Computed values

rock-salt PbTe, (100) face by r²SCAN+rVV10 → ionization energy 4.7 eV; vs expt.: PbTe (Fm-3m): ionisation energy = 4.9 eV (photoemission threshold)
NaVCl6 in C2/c, (11-1) surface by r²SCAN+rVV10 → ionization energy 7.5 eV
Ca3(AsO4)2 in P21/c, (010) surface by r2SCAN → ionization energy 7.3 eV
tetragonal Ti$_{2}$GeO$_{6}$ in P4$_{2}$/mnm, (110) face by r2SCAN → ionization energy 7.9 eV